Crystal & Space group & Case & Functional & Computed bandgap energy [eV] & measured \\
\hline
Sn2CO6 & C222 & - & GGA-PBE & 1.59 & - \\
trigonal AlGa$_2$Sb$_3$ & P3m1 & - & PBE+D3(BJ) & 0.35 & - \\
orthorhombic NbSi$_4$Ta$_3$ & Pmmm & at 20 GPa & revTPSS & 0.00 & - \\
cubic In$_4$N$_3$P & P$\bar{4}$3m & - & AM05 & 0.00 & - \\
Y2ScNbO7 & Cm & +1.2% biaxial strain in the (010) plane & r2SCAN meta-GGA & 4.60 & - \\
TiN & Fm-3m & on the lattice of HfN & r2SCAN meta-GGA & 0.00 & unstrained TiN (phase not stated): band gap 0 eV (metallic, no gap) \\
S$_2$Se$_4$Sn$_3$ & - & sheet, under an in-plane biaxial strain of +1.6% & HSE06 hybrid DFT & 1.63 & - \\
alpha-LiNOSi & - & -3.6% [010] uniaxial strain, lateral dimensions fixed & vdW-DF-C09 & 5.64 & - \\
hexagonal CaO$_2$Pb & P$\bar{6}$m2 & - & GGA-PBE & 1.45 & - \\
In2GaAlO6 & Cm & +3% biaxial strain in the (001) plane & mBJ & 3.20 & - \\
orthorhombic Mo$_2$NbS$_8$W & Pmm2 & under biaxial strain of -3% in the (010) plane & r2SCAN meta-GGA & 0.00 & - \\
cubic Co & Fm$\bar{3}$m & ferromagnetic (111) sheets with alternating magnetization & GGA-PBEsol & 0.00 & Co (A1, Fm-3m): band gap 0 eV (metallic, no gap) \\
rhombohedral FeO$_3$Sb & R3m & uniaxial strain ∥ [1$\bar{1}$00]: +4.5% & LAK & 0.00 & - \\
InGa4YN6 & P3m1 & - & PBE0@PBE & 2.54 & - \\
Al2AsSb & P-4m2 & P222 order & RPBE & 0.84 & - \\
K6NbAsSe8 & R3 & - & GGA-PBE & 1.20 & - \\